Calculated properties

When the oxygen–nitrogen complex (O$_{P}$–N$_{P}$) in InP (charge 0, spin 1/2, about Cs symmetry, nucleus: P with 4 In at 2.55 to 2.60 Å, 4.44 Å from the atom with the most spin, mean of 2 alike) is calculated with DD-PBE0 on HSE06 geometries, the net spin on the atom (in its Voronoi cell) is 0.017 electrons.

When the reaction 13/3 Al(CH3CH(CH2)CH3)3(g) + [RuCl2(CO)3]2(g) → Ru2Al3(s) + 4/3 AlCl3(g) + 13 CH3C(CH2)CH3(g) + 6 CO(g) + 13/2 H2(g) is calculated with rev-vdW-DF2 (remark: this method missed its lab check, putting depositions too far uphill), the electronic reaction energy is 7.97 eV, the reaction free energy with each gas at 1 bar (200 °C) is -9.35 eV, the reaction free energy with each gas at 1 bar (300 °C) is -12.48 eV and the reaction free energy with each gas at 1 bar (400 °C) is -15.60 eV.

When the reaction OH* + H* → H2O(g) (recombinative desorption) at an adatom and the nearest rest atom (N-H and Ga-OH) on (0001)-oriented GaN with a surface that is 2×2 reconstructed with N adatoms and otherwise covered by adsorbed hydrogen (lateral cell area of 1.05 nm²) is calculated with transition-state theory on ωB97M-V//r2SCAN+rVV10 (remark: r2SCAN+rVV10 missed its lab check on barriers; the products lie above the transition state; the saddle may be that of another motion), the log10 of the rate constant of crossing the barrier in s⁻¹ (700 °C) is -1.2, the log10 of the rate constant of crossing the barrier in s⁻¹ (900 °C) is 1.2 and the log10 of the rate constant of crossing the barrier in s⁻¹ (1100 °C) is 3.0.

We ran LAK on r2SCAN geometries on an H atom (neighbours In at 1.76 Å (which has 5 O), Zn at 2.22 Å (5 O); nearest O at 2.57 and 2.79 Å) at an O vacancy holding two H (charge 0; as two H on metals; the missing O was bonded to 2 In and 2 Zn; nearest metals In at 2.0 Å, Zn at 2.0 Å, Zn at 2.2 Å, In at 2.7 Å and Ga at 3.3 Å) in amorphous InGaZnO4 (cooled at 3 K/ps) (remark: such values missed their lab check, which had only other elements; a learned potential made the glass) and found that its quadrupole coupling C_Q of ²H is 0.060 MHz and its field-gradient asymmetry η is 0.16.

We ran rev-vdW-DF2//r2SCAN+rVV10 on the reaction O-InMe2* + H → O-InMe* + CH4 (ligand's removal by a hydrogen atom; following O-H* + InMe3 → O-InMe2* + CH4; the grafted In is bonded to one O and one OH of the surface) on α-cristobalite SiO$_{2}$(101) surface with 4.9 single silanol groups/nm² (lateral cell size 1.63 nm²) (remark: not checked against measurements; an electron probably moves, or a bond changes, on adsorption; the surface has already gained unpaired spins) and found that its adsorption energy before reaction (negative if bound) is -0.44 eV.

We ran HSE06 ΔSCF on r2SCAN geometries on O on Sb's site in zinc-blende GaSb (space group F-43m) (charge +1, atom: Sb with 4 Ga at 2.60 to 2.68 Å, 5.0 Å from the defect) (remark: such values missed their lab check, which had only other elements; one k-point can split like atoms by about 0.3 eV) and found that its core-level Sb 3d binding-energy shift (relative to the perfect crystal) is 0.28 eV.

When the gas-phase dissociation ZrPh(OMe)3 → ZrPh(OMe)2 + OCH3 is calculated with PBE0-D3(BJ)//ωB97X-D3(BJ) (remark: not checked against measurements), the bond dissociation energy at 0 K is 4.87 eV.

We ran r²SCAN on an O atom (bonded to 2 In and 2 Ga; to 2 In and 1 Ga without the defect; 3.46 Å from the defect) at an O vacancy holding two H (charge +2; as one H on metal and a hydroxyl; the missing O was bonded to 2 Ga and 1 Zn; nearest metals Ga at 1.8 Å, Ga at 1.9 Å, Zn at 2.6 Å, Ga at 2.9 Å and Ga at 3.7 Å) in In-Ga-Zn oxide (amorphous, 1:4:1 metal atomic ratio) (remark: not checked against measurements; a learned potential made the glass; without the cell's charged background, about 0.2 eV higher per unit of positive charge; with the core hole its sign may differ) and found that its initial-state O 1s binding-energy shift (relative to its element's mean in the defect-free film) is 0.20 eV and its initial-state O 1s binding-energy shift (relative to the same atom without the defect) is 0.63 eV.

We ran harmonic transition-state theory on rev-vdW-DF2 on the reaction SiI3CH3* → SiI2CH3* + I* on Mo(110) (remark: this method missed its lab check on barriers; it probably has a faster way to split; no saddle, as the path falls straight to the products; a reactant or product has no intact minimum; further bonds break past the saddle) and found that its log10 of the backward rate constant in s⁻¹ (300 °C, per site at unit coverages) is -9.7.

When an O atom (bonded to 1 In and 2 Ga; 2.60 Å from the defect) at interstitial H (charge -1; as a hydroxyl; nearest metals Ga at 2.1 Å, Ga at 2.3 Å, In at 2.4 Å, Zn at 2.7 Å and Zn at 3.2 Å) in In-Ga-Zn oxide (amorphous, 2:3:1 metal atomic ratio) is calculated with HSE06 on r2SCAN geometries (remark: such values missed their lab check; a learned potential made the glass; the structure isn't a minimum in HSE06; metals trap two of the electrons, and in HSE06 such forms are almost never as stable as charge +1), the quadrupole coupling C_Q of ¹⁷O is 5.41 MHz.

When the reaction AsH2C(CH3)3(g) + CH3* → AsHC(CH3)3* + CH4(g) (exchange with a surface group; the molecule's H atom bonds to the surface group's C atom, and the rest of the molecule stays on the surface) at a surface Ga atom on otherwise clean GaAs(111)A-2×2 (neighbouring As site occupied by H, cell area 1.66 nm²) is calculated with HSE06-D3(BJ)//r2SCAN+rVV10 (remark: not checked against measurements), the activation barrier (from the adsorbed state) is 1.15 eV, the transition-state energy (relative to the separated reactants) is 0.02 eV and the reverse barrier (from the adsorbed products) is 1.43 eV.

We ran r2SCAN with half a core hole on an O atom (neighbours Ga at 1.87 Å (which has 4 O), Zn at 1.96 Å (4 O), Zn at 2.02 Å (3 O), Zn at 2.26 Å (4 O); 2.62 Å from the defect) at an O vacancy (charge 0; the missing O was bonded to 1 Ga and 2 Zn; nearest metals Ga at 1.5 Å, Zn at 1.5 Å, Zn at 1.8 Å, Ga at 3.1 Å and Zn at 3.2 Å) in gallium zinc oxide (amorphous, 1 Ga per 5 Zn) (remark: such values missed their lab check; a learned potential made the glass) and found that its shift of the onset of the O K-edge absorption (relative to the same atom without the defect) is -0.20 eV and its shift of the centroid of the O K-edge absorption (relative to the same atom without the defect) is -0.18 eV.

We ran ωB97M-V/SMD//B3LYP-D4 on Si-Si bond cleavage in SiF$_{3}$-SiH(SiH$_{3}$)$_{2}$ (a cluster model of silicon) by HF in aqueous solution (3 additional explicit water molecules, 1 M etchant, associative mechanism) (remark: this method missed its lab check; no saddle was found, so a constrained structure stands in for it) and found that its Gibbs energy of the third transition state relative to the separated reactants (Si-O forms and 2 H transfers, 25 °C) is 81.1 kJ/mol.

When one Sr atom on free-standing monolayer 1H-MoTe2 with one Te vacancy in the upper face (at the transition state for passing through) is calculated with r2SCAN+rVV10, the height above the sheet's mid-plane is -2.49 Å, the Bader charge of Sr is 1.40 e, the Hirshfeld moment of Sr is 0.00 μB, the net spin moment is 0.0 μB, the shortest Sr-Te distance is 2.87 Å and the shortest Sr-Mo distance is 3.62 Å.

We ran optB86b-vdW on r2SCAN geometries on the antimony interstitial in AlTiN$_{2}$ (space group I4$_{1}$/amd) (ordered alloy) (remark: not checked against measurements; it pushes an atom of N off its site) and found that its solution energy (against bulk Sb) is 13.86 eV.

When the gas-phase oxidative addition CuCp + HI → CuHCpI is calculated with ωB97X-D3(BJ) (remark: a species has a lower, rearranged form; a species is a high-lying triplet, not what would really form), the Hirshfeld charge on the Cu in the product is 0.35 e.

When N_Si + H near the SiO$_{2}$/Si(001) interface (model 2) (8.3 Å from interface 1 on the Si side) is calculated with HSE (remark: one site in one model; the passivant doesn't stay bonded at the defect), the net spin moment (charge state 0) is 0.00 μB.

We ran binary-encounter-Bethe (BEB) theory on G0W0 levels//ωB97X-D3(BJ) on gaseous MoF4Cl (name: chlorotetrafluoromolybdenum) (remark: not checked against measurements) and found that its total electron-impact ionization cross section at 12 eV is 0.0639 Å², its total electron-impact ionization cross section at 15 eV is 0.435 Å², its total electron-impact ionization cross section at 20 eV is 2.43 Å², its total electron-impact ionization cross section at 30 eV is 6.12 Å², its total electron-impact ionization cross section at 50 eV is 9.82 Å² and its total electron-impact ionization cross section at 70 eV is 11.3 Å².

We ran r2SCAN ΔSCF on the vacancy–nitrogen complex (v$_{Sc}$–N$_{O}$) in cubic Sc$_{2}$O$_{3}$ (charge +2, on the Sc site with 6 O at 2.08 to 2.16 Å, atom: O with 1 N at 1.27 Å and 3 Sc at 2.33 to 2.53 Å, 1.3 Å from the defect) (remark: such values missed their lab check) and found that its initial-state part of the O 1s shift (relative to the perfect crystal) is 4.18 eV.

When thermal ALD of HfSi on Si-terminated HfSi(210) (axes b < c < a) from HfBr4, then SiH2Cl2 (doses: 10 Pa for 2 s then 100 Pa for 10 s, with 5 s purges) is calculated with a mean-field microkinetic model on rev-vdW-DF2 (worse than guessing on published processes) (remark: this model missed its lab check; some by-products' volatility is assumed; no growth of HfSi; that may be false, as this functional puts deposition too far uphill), the net Hf growth per cycle (100 °C) is 0.00 atoms/nm², the net Si growth per cycle (100 °C) is 0.00 atoms/nm², the net Hf growth per cycle (200 °C) is 0.00 atoms/nm², the net Si growth per cycle (200 °C) is 0.00 atoms/nm², the net Hf growth per cycle (300 °C) is 0.00 atoms/nm² and the net Si growth per cycle (300 °C) is 0.00 atoms/nm².

When the reaction SiH3CH3* → SiH2CH3* + H* on Si-terminated tetragonal MoSi2(112) precovered with 8.1 Cl per nm² (1.24 nm² cell) is calculated with rev-vdW-DF2 (remark: this method missed its lab check on clean surfaces' barriers; the layer has a lower arrangement that the search missed; the surface itself rearranges; the layer rearranges into a higher form than its reference, and a lower one may exist; may include a further rebuilding of the surface), the energy of the transition state relative to the gas-phase reactant is 1.35 eV.

When the tungsten interstitial in zinc-blende Si$_{0.5}$Ge$_{0.5}$ (an ordered alloy, charge +1, spin 1/2, about C3v symmetry, nucleus: Si with 4 Ge at 2.40 to 2.41 Å, 6.04 Å from the atom with the most spin, mean of 3 alike) is calculated with DD-PBE0 on HSE06 geometries (remark: sensitive to the k-mesh; the isotropic part lacks core polarization), the isotropic ²⁹Si hyperfine coupling a is -5.03 MHz and the axial ²⁹Si hyperfine coupling b (A∥ = a + 2b) is -1.25 MHz.

We ran r2SCAN+rVV10 on the reaction O-H* + AlMe2(OiPr) → O-AlMe(OiPr)* + CH4 (first ligand exchange) on hydroxylated monoclinic-phase HfO$_{2}$(-111) slab with 2.3 on-top OH, 2.3 bridging OH and 2.3 H$_{2}$O per nm² (lateral cell area of 1.31 nm²) (remark: not checked against measurements; other bonds change too) and found that its adsorption energy before reaction (negative if bound) is -2.53 eV.

When a surface O atom (bonded to In, and to Si of the adsorbate; 0.6 Å above the adsorbate-free surface's top heavy atom) beside the adsorbed product of the step O-H* + SiH2(NEt2)2 → O-SiH2(NEt2)* + HNEt2 on hydroxylated bixbyite In2O3(111), with 3.4 bridging OH per nm² (coverage 0.56 per nm²) is calculated with r2SCAN+rVV10 (remark: the product may have lower forms), the bond length O-In is 2.11 Å and the bond length O-Si (to the adsorbate) is 1.59 Å.